1. free-standing (001) slab of monoclinic (P21/c) ZrO₂ with 6 cation layers, 2 × 1 lateral supercell, no passivation, Gd_Zr ×2 and V_O ×1 per 54 Å² cell, dopants in the mid-slab layers: r2SCAN+rVV10 (remark: not checked against measurements; includes the doped film's leaving its phase; the k-mesh can miss a band edge; 4f levels left out) ionisation energy (mean of both faces) 8.07 eV, electron affinity (mean of both faces) 3.84 eV, computed band gap (counting any surface states) 4.23 eV
2. isolated (0001)-oriented La₂O₃ film with 4 cation layers, taken from the hexagonal P-3m1 structure, 2 oxygen atoms added as peroxide on each side per 53 Å² cell, 2×2 in-plane supercell, Miller indices from a 3.9×3.9×6.1 Å cell: one-shot HSE06 on r2SCAN+rVV10 orbitals and geometries (remark: this method missed its lab check; the k-mesh can miss a band edge) ionisation energy (from the bulk band edge, mean of both faces) 6.22 eV